crystal  system  theory  remark  result
amorphous indium hafnium zinc oxide (In:Hf:Zn = 3:1:2 in atomic ratio) with interstitial hydrogen  145-atom supercell, sample 6  HISS + transition-state theory with r2SCAN prefactors  a learned potential made the glass; the activation energy is too high, to judge by measurements on In-Ga-Zn oxides; corrected for the glass's own relaxation  diffusion activation energy of the defect (charge state +1, 100–400 °C) 1.72 eV; log10 D_0 (cm²/s), q = +1, 100–400 °C -1.0
O-vacancy defect in amorphous In2O3  180-atom supercell, sample 1  HISS + transition-state theory with r2SCAN prefactors  a learned potential made the glass; not checked against measurements; corrected for the glass's own relaxation; a lower path may be missing  diffusion activation energy of the defect (charge state +2, 100–400 °C) 1.14 eV; log10 D_0 (cm²/s), q = +2, 100–400 °C -0.8